When 1L-GeBi₂Te₄/1L-ZnPS₃ is calculated with HSE06 with a spin-orbit shift, the computed band gap E_g of ZnPS₃ is 3.430 eV and the computed band gap E_g of GeBi₂Te₄ is 0.532 eV.
We ran HSE06 with a spin-orbit shift on 1L-GaTe/1L-Bi₂Te₃ and found that its computed band gap E_g of Bi₂Te₃ is 0.439 eV and its computed band gap E_g of GaTe is 2.105 eV.
We ran HSE06 with a spin-orbit shift on Mo0.5W0.5Te2 on BiOI (remark: unreliable, as it has next to no gap) and found that its computed band gap E_g of BiOI is 1.938 eV and its computed band gap E_g of Mo₀.₅W₀.₅Te₂ is 1.286 eV.